Calculated properties

At the HSE06 level, Rh incorporated on the Ga sublattice in wurtzite GaN (P63mc, hexagonal) (charge -1, spin 3/2, about C3v symmetry, nucleus: Rh with 4 N at 2.13 Å, part of the defect and with the most spin) (remark: transition-metal guests' couplings missed their lab check; the orbital term is left out, and may be large) shows a principal ¹⁰³Rh hyperfine value (smallest in size) of 44.3 MHz, a principal ¹⁰³Rh hyperfine value (middle in size) of 44.3 MHz, a principal ¹⁰³Rh hyperfine value (largest in size) of 44.7 MHz and a core-polarization part of the isotropic ¹⁰³Rh hyperfine coupling of 12.7 MHz. At the HSE06 level, Rh incorporated on the Si sublattice in 4H-SiC (4H polytype, charge -1, spin 1, on the hexagonal site of Si, about Cs symmetry, nucleus: Rh with 4 C at 2.01 to 2.08 Å, part of the defect and with the most spin) (remark: transition-metal guests' couplings missed their lab check; the ground state is unsure; the orbital term is left out, and may be large) shows a principal ¹⁰³Rh hyperfine value (smallest in size) of 2.73 MHz, a principal ¹⁰³Rh hyperfine value (middle in size) of 18.9 MHz, a principal ¹⁰³Rh hyperfine value (largest in size) of 39.8 MHz and a core-polarization part of the isotropic ¹⁰³Rh hyperfine coupling of 7.80 MHz.